DFT results

| Compound | System | Theory | Remark | Energy of the heaped or upright form less the flat-lying form [eV] |
|---|---|---|---|---|
| m-HfO2(-111)-supported Bi_4 cluster (bare support) | unreacted with the surface | HSE06+D3(BJ)//r²SCAN+rVV10 | the same calculation in r2SCAN+rVV10 missed its lab check | -0.68 |
| a 4-atom Sb cluster on bare α-Al2O3(0001) | unreacted with the surface | rev-vdW-DF2 | the same calculation in r2SCAN+rVV10 missed its lab check; the flat form isn't level | -0.38 |
| Ta 4-mer on clean Si(100) reconstructed p(2×2) with buckled dimers | unreacted with the surface | HSE06+D3(BJ)//r²SCAN+rVV10 | the same calculation in r2SCAN+rVV10 missed its lab check; an atom lies within the surface; may include a change of the surface itself; the program warned about an electronic state; the flat form isn't level | 2.21 |
| supported Au_6 cluster on θ-TaN(0001) terminated by a complete NH layer at the next N positions | unreacted with the surface | r²SCAN+rVV10 | this method missed its lab check; a larger cell may hold a lower, longer shape; the program warned about an electronic state; the slab's magnetism may be an artefact; an idealized termination | 0.03 |
| a 6-atom Sn cluster on Mo(110) | unreacted with the surface | DFT-PBEsol | the same calculation in r2SCAN+rVV10 missed its lab check; a larger cell may hold a lower, longer shape | 1.19 |
| a 5-atom Fe cluster on graphene | unreacted with the surface | rev-vdW-DF2 | the same calculation in r2SCAN+rVV10 missed its lab check | -1.31 |
| Mo4 cluster on Ir(111) | unreacted with the surface | DFT-PBEsol | the same calculation in r2SCAN+rVV10 missed its lab check; rests on an intact structure that is metastable against reacting with the surface | 1.61 |
| Mn5 cluster adsorbed on clean AlN(10-10) | unreacted with the surface | r²SCAN+rVV10 | this method missed its lab check | 1.41 |